a single Ir adatom at a close-packed step of Rh(100) by r²SCAN+rVV10 (remark: the program warned about an electronic state; the slab's magnetism may be an artefact) → adatom energy at the step bottom relative to the terrace -0.423 eV
a single Cu adatom at an A step (with a square microfacet), with Ti in every second site of its edge, of Cu(111) by PBEsol (remark: the added element's arrangement is assumed) → adatom energy at the step bottom relative to the terrace -0.809 eV
a single Cu adatom at a close-packed step of Ir(100) by r²SCAN+rVV10 → adatom energy at the step bottom relative to the terrace -0.261 eV